Computed values

PBE+U predicts that Mg3LaMn4O12 (Im-3) has a lattice constant a of 7.456 angstrom.
PBEsol gives Ge2ZrNbO6 (Pmm2, #25) a cell volume per atom of 13.4 A^3/atom.